DFT results

- hafnium titanate (P-421m), neutral F_i, 24-atom simulation cell: r2SCANh (remark: doubtful) net μ_spin per cell 0.000 μB, maximum site-projected spin moment 0.000 μB
- Sr2CaPbO (P4/mmm): MACE-MPA-0 (machine-learned potential) (remark: doubtful: the cell and its end members may not have kept one structure) ΔE_mix vs. Pm-3m Sr3PbO and Pm-3m Ca3PbO 14.42 meV per atom